Calculated properties

alpha-cristobalite SiO₂ (101) surface carrying 4.9 × 10¹⁴ single silanols/cm², band of the antisymmetric C-H stretch of CH3 bonded to N (the higher in wavenumber of 2 such; 6 modes per cell) at the reacting site after the step Ge-O-H* + Hf(NMe2)4 → Ge-O-Hf(NMe2)3* + HNMe2 (earlier: GeCl4 binds at O-H and loses Cl as HCl, then H2O replaces the grafted group's Cl with OH, releasing HCl (three times)), cell area 1.6 nm² by r2SCAN+rVV10 (remark: not checked against measurements; the product may have lower forms) → IR intensity per cell with the field normal to the surface 21 km/mol
hydroxylated monoclinic HfO₂(1̄11) slab carrying 2.3 bridging and 2.3 terminal OH groups per square nanometer, band of the C-H stretch of CH3 bonded to Al and Hf (the higher in wavenumber of 2 such; one mode per cell) at the reacting site after the step O-H* + AlMe3 → O-AlMe2* + CH4, cell area 1.3 nm² by r2SCAN+rVV10 (remark: not checked against measurements; the product may have lower forms) → IR intensity per cell with the field normal to the surface 15 km/mol
amorphous InGaZnO4 with 6.9 OH per nm², band of the O-H stretch of hydrogen-bonded OH bonded to Ga (one mode per cell) at the reacting site after the step O-H* + Si(OEt)4 → O-Si(OEt)3* + EtOH, 1.2 nm² cell by GGA-PBEsol (remark: not checked against measurements; one small patch, and a learned potential made the glass; the product may have lower forms) → IR intensity per cell with the field normal to the surface 110 km/mol
dimerized Ge(100)-(2×1) slab with one Ge–OH and one Ge–H bond per dimer (all Ge–OH on the same side of the row), band of the bend of OH bonded to Ge (4 modes per cell), cell area 1.3 nm² by r2SCAN+rVV10 (remark: not checked against measurements) → IR intensity per cell with the field normal to the surface 140 km/mol